Computed values

Within PBEsol, tetragonal ordered AlP0.6As0.4 (I-4m2, tetragonal) (-2.25% biaxial strain in the (110) plane) is found to have a calculated Eg of 1.13 eV.
orthorhombic HfZrNb2N4 (Pmmm, orthorhombic) (+2.25% biaxial strain in the (100) plane, other dimensions held) was studied in PBEsol, where its calculated Eg equals 0.00 eV.